DFT results

MACE-MPA-0 (machine-learned potential) predicts that Fe7Co (Im-3m) has a volume of 11.8 A^3/atom. DFT-LDA gives ZnHgSe2 (P3m1, #156) ((10-10)-plane biaxial strain: +1.6%) a volume of 25.2 A^3/atom.